First-principles data

r2SCAN on r2SCAN+rVV10 geometries predicts that a C atom (in C8H11O2Si; bonded to H and 2 C; one of 5 alike) of reacted SiPh(OMe)3 (split into C8H11O2Si (on O) and CH3O (on Si)) on dehydrated amorphous SiO2 with strained, exposed Si sites and 1.4 free OH/nm² (surface concentration Γ = 0.69 nm⁻²) (remark: one small patch, and a learned potential made the glass; the surface is metastable, as it has a lower form; other products may be lower) has a Bader atomic charge q(C) in the electronic ground state of -0.01 e, a Q_Bader of C (final state, incl. core-hole charge) of -1.23 e, a ΔN_Bader of the adsorbate (core-hole state minus ground state, overestimates charge transfer) of 0.05 and an initial-state C 1s CLS range over like atoms (max − min) of 0.10 eV.

r2SCAN on r2SCAN+rVV10 geometries gives a C atom (bonded to 3 H and Si; C-Si 1.90 Å) of intact adsorbed SiMe4 on Ru(0001) with a quarter monolayer of atomic oxygen adsorbed at hcp hollows in a (2×2) arrangement (surface concentration Γ = 0.99 nm⁻²) a Bader atomic charge q(C) in the electronic ground state of -0.75 e, a Q_Bader of C (final state, incl. core-hole charge) of -1.46 e and a ΔN_Bader of the adsorbate (core-hole state minus ground state, overestimates charge transfer) of 0.32.

r2SCAN on r2SCAN+rVV10 geometries gives a C atom (bonded to 3 H and N; one of 4 alike) of intact adsorbed Zr(NEtMe)4 on bare α-Al2O3(0001) (coverage 0.73 per nm²) a Bader atomic charge q(C) in the electronic ground state of 0.23 e, a Q_Bader of C (final state, incl. core-hole charge) of -0.80 e, a ΔN_Bader of the adsorbate (core-hole state minus ground state, overestimates charge transfer) of 0.12 and an initial-state C 1s CLS range over like atoms (max − min) of 0.11 eV.

r2SCAN on r2SCAN+rVV10 geometries gives a C atom (bonded to 2 H and 2 C; one of 2 alike) of gaseous 3-hexyne (isolated molecule) a Bader atomic charge q(C) in the electronic ground state of 0.11 e and a Q_Bader of C (final state, incl. core-hole charge) of -1.07 e.

r2SCAN on r2SCAN+rVV10 geometries gives a C atom (in C8H10O2Ru; bonded to 3 C and Ru; one of 2 alike) of the adsorbed product of the step Ru(dmbd)(CO)3 → Ru(dmbd)(CO)2* + CO* (dmbd = 2,3-dimethylbutadiene) on clean (100) surface of TiN (surface concentration Γ = 0.86 nm⁻²) (remark: the product may have lower forms; a charge-transfer final state, so the main line may lie higher) a Q_Bader of C (final state, incl. core-hole charge) of -1.21 e and a ΔN_Bader of the adsorbate (core-hole state minus ground state, overestimates charge transfer) of 0.67.

r2SCAN on r2SCAN+rVV10 geometries predicts that a C atom (bonded to H and 2 C, and to N of the surface; C-C 1.46 to 1.57 Å, C-surface N 1.54 Å) of intact adsorbed aniline on bare β-Si3N4(0001) (coverage 0.67 per nm²) (remark: the surface is metastable, as it has a lower form) has a Bader atomic charge q(C) in the electronic ground state of 0.33 e, a Q_Bader of C (final state, incl. core-hole charge) of -0.74 e and a ΔN_Bader of the adsorbate (core-hole state minus ground state, overestimates charge transfer) of 0.68.

r2SCAN on r2SCAN+rVV10 geometries predicts that a C atom (bonded to 3 H and N; 5.1 Å above the adsorbate-free surface's top heavy atom; one of 4 alike) of intact adsorbed Sn(NMe2)4 on adsorbate-free Mo(110) (surface concentration Γ = 0.89 nm⁻²) (remark: at best metastable, as a reacted form is lower; the hole is probably overscreened in this small cell; a charge-transfer final state, so the main line may lie higher) has a Q_Bader of C (final state, incl. core-hole charge) of -0.75 e and a ΔN_Bader of the adsorbate (core-hole state minus ground state, overestimates charge transfer) of 0.63.

r2SCAN gives a Mg atom occupying a Si lattice site in 4H-SiC (4H polytype, -2 charge state, Si site with 4 C neighbors at 1.88–1.89 Å) a mean QTAIM charge q(C) of 4 atoms 2.1 Å from the centre of the defect of -2.76 e and a mean QTAIM charge q(Si) of 11 atoms 3.1 Å from the centre of the defect of 2.74 e.

r2SCAN on r2SCAN+rVV10 geometries predicts that a C atom (in C5HF6O2; bonded to O and 2 C; one of 2 alike) of reacted hexafluoroacetylacetone (enol) (split into C5HF6O2 (on Hf) and H (on O)) on amorphous HfO2 with 6.7 OH groups/nm² (surface concentration Γ = 0.84 nm⁻²) (remark: one small patch, and a learned potential made the glass; other products may be lower; less sure, as electrons probably drifted into a level that the hole pulls down) has a Q_Bader of C (final state, incl. core-hole charge) of -0.28 e and a ΔN_Bader of the adsorbate (core-hole state minus ground state, overestimates charge transfer) of 0.17.

r2SCAN on r2SCAN+rVV10 geometries gives a C atom (in C4FeO4; bonded to O and Fe; one of 2 alike) of reacted Fe(CO)5 (split into C4FeO4 (on Cu) and CO (on Cu)) on adsorbate-free Cu(111) (surface concentration Γ = 1.14 nm⁻²) (remark: other products may be lower) a Bader atomic charge q(C) in the electronic ground state of 0.92 e, a Q_Bader of C (final state, incl. core-hole charge) of 0.28 e and a ΔN_Bader of the adsorbate (core-hole state minus ground state, overestimates charge transfer) of 0.86.

r2SCAN on r2SCAN+rVV10 geometries gives a C atom (in C4CoO4; bonded to O and Co; C-O 1.14 Å, C-Co 1.79 Å; one of 2 alike) of reacted Co2(CO)8 (split into 2 × C4CoO4 (on Co and Si)) on bare CoSi2(111), ending in a Si-Co-Si trilayer (coverage 0.91 per nm²) (remark: other products may be lower) a Bader atomic charge q(C) in the electronic ground state of 1.01 e, a Q_Bader of C (final state, incl. core-hole charge) of 0.38 e, a ΔN_Bader of the adsorbate (core-hole state minus ground state, overestimates charge transfer) of 0.86 and an initial-state C 1s CLS range over like atoms (max − min) of 0.10 eV.

r2SCAN on r2SCAN+rVV10 geometries gives a C atom (in CH3S; bonded to 3 H and S) of reacted MeSH (split into CH3S (on W) and H (on W)) on adsorbate-free W(110) (surface concentration Γ = 0.88 nm⁻²) (remark: other products may be lower) a Bader atomic charge q(C) in the electronic ground state of -0.16 e, a Q_Bader of C (final state, incl. core-hole charge) of -1.09 e and a ΔN_Bader of the adsorbate (core-hole state minus ground state, overestimates charge transfer) of 0.74.